Computed values

We ran r2SCAN meta-GGA on Ga vacancy point defect near the junction of GaN(0001) and Al0.5Ga0.5N lattice-coherent with it in the plane (1.0 Å into the Al0.5Ga0.5N from interface 2, the N face, (000-1), of GaN against Al0.5Ga0.5N, at a site bonded to 4 N) (remark: one site in one model; a broken-symmetry spin state; the same calculation in HSE06 missed its lab check) and found that its U_eff = E(q+1) + E(q−1) − 2E(q) at q = 0 is 0.88 eV.
We ran HISS on interstitial hydrogen near the 4H-SiC(11-20)/SiO2 interface (1.8 Å into the amorphous SiO2 from interface 1, bonded to 1 O at charge +1, bonded to 1 O at charge -1) (remark: one site in one model; its rebonding leaves an atom further out short of a bond; the defect moves or rebonds away from this site; the H stays a proton, with its electrons on the stack's own atoms; its depth differs with its charge; the same calculation in HSE06 missed its lab check) and found that its U_eff = E(q+1) + E(q−1) − 2E(q) at q = 0 is -0.54 eV.
When an Al vacancy near the interface of SiO2 on the polar faces of Al0.25Ga0.75N (1.4 Å into the Al0.25Ga0.75N from interface 2, the N face, (000-1), of Al0.25Ga0.75N against SiO2, at a site bonded to 4 N) is calculated with r2SCAN meta-GGA (remark: one site in one model; the defect moves or rebonds away from this site; includes a wider rearrangement of the stack; not converged with the cell's size; the same calculation in HSE06 missed its lab check), the U_eff = E(q+1) + E(q−1) − 2E(q) at q = +2 is 0.14 eV and the U_eff = E(q+1) + E(q−1) − 2E(q) at q = +1 is 0.92 eV.
We ran TASK on interstitial O near the interface of amorphous Al2O3 on amorphous InGaZn4O7 (0.1 Å into the amorphous Al2O3 from interface 1, bonded to 2 O at charge +2, bonded to 2 Al + 3 Zn at charge -2) (remark: one site in one model; the defect moves or rebonds away from this site; not converged with the cell's size; its depth differs with its charge; the same calculation in HSE06 missed its lab check) and found that its U_eff = E(q+1) + E(q−1) − 2E(q) at q = 0 is -0.03 eV.
When interstitial In atom in the vicinity of the a-Al2O3/a-InGa3Zn2O8 interface (1.7 Å into the amorphous InGa3Zn2O8 from interface 1, bonded to 5 O at charge +3, bonded to 3 O + 1 Zn at charge +1) is calculated with TASK (remark: one site in one model; includes a wider rearrangement of the stack; not converged with the cell's size; the same calculation in HSE06 missed its lab check), the U_eff = E(q+1) + E(q−1) − 2E(q) at q = +2 is -1.76 eV.
When N_O near the a-SiO2/a-InGaZnO4 interface (0.8 Å into the amorphous InGaZnO4 from interface 1, at a site bonded to 1 Ga + 1 In + 1 Si) is calculated with TASK (remark: one site in one model; includes a wider rearrangement of the stack; the same calculation in HSE06 missed its lab check), the U_eff = E(q+1) + E(q−1) − 2E(q) at q = 0 is 0.81 eV.
We ran HISS on a near-interface As vacancy at Al2O3 on cation-terminated In0.5Ga0.5As(001) (7.9 Å into the In0.5Ga0.5As from interface 1, the upper cation-terminated (001) face of In0.5Ga0.5As against Al2O3, at a site bonded to 2 Ga + 2 In) (remark: one site in one model; the defect moves or rebonds away from this site; not converged with the cell's size; the same calculation in HSE06 missed its lab check) and found that its U_eff = E(q+1) + E(q−1) − 2E(q) at q = -2 is -0.25 eV.
We ran r2SCAN meta-GGA on interstitial H in the HfSiO4/Si(001) interface region (7.9 Å into the Si from interface 2, the lower (001) face of Si against HfSiO4, bonded to 2 Si at charge +1, bonded to 1 Si at charge -1) (remark: one site in one model; the same calculation in HSE06 missed its lab check) and found that its U_eff = E(q+1) + E(q−1) − 2E(q) at q = 0 is 0.05 eV.